Simulation summary

Calculations on Al₆Ir₂Pt (space group Pmmm) (biaxial ε∥ = -0.5%, (001) plane) with PET-OMAD-S (machine-learned potential) yield an energy relative to the unstrained cell of 0.958 meV/atom and a mean in-plane stress, positive in tension of -1.835 GPa.